Calculated properties

the thermal ALD cycle Ni(CO)<sub>4</sub> → purge → Al(CH<sub>3</sub>)<sub>3</sub> → purge for Ni<sub>2</sub>Al<sub>3</sub> on the Al-terminated (10-11) surface of Ni<sub>2</sub>Al<sub>3</sub> (doses: 10 Pa for 2 s then 100 Pa for 10 s, with 5 s purges) was studied in a mean-field microkinetic model on rev-vdW-DF2 (worse than guessing on published processes) (remark: this model missed its lab check; growth from the precursor alone may be false; the model has no sink for the precursor's carbon, so any that stays limits growth; saturation is unsure, as dense layers rebuild the surface; the cycles deposit an excess of the co-reactant's metal, with solid C favoured; the co-reactant alone keeps depositing its own metal), where its net growth per cycle (GPC) of Al at 400 °C equals 3.6 atoms/nm² and its net growth per cycle (GPC) of Ni at 400 °C equals 0.00 atoms/nm².